First-principles data

r²SCAN+SOC gives holes in sulvanite (Cu3VS4) (remark: The undoped crystal's own electrons and holes change the coefficient by 10 μV/K or more up to 10¹⁸ per cm³ at 900 K, and the second set's often at heavier doping and lower temperature too. Those values hang on the gap, and on giving electrons and holes the same relaxation time. r2SCAN usually makes a gap too narrow. HSE06 gives these bands a gap of 2.01 eV) a thermopower S with 1e+18 carriers/cm³ at 900 K of 670 μV K⁻¹, a thermopower S with 1e+19 carriers/cm³ at 900 K of 545 μV K⁻¹, a thermopower S with 1e+20 carriers/cm³ at 900 K of 349 μV K⁻¹ and a thermopower S with 1e+21 carriers/cm³ at 900 K of 162 μV K⁻¹.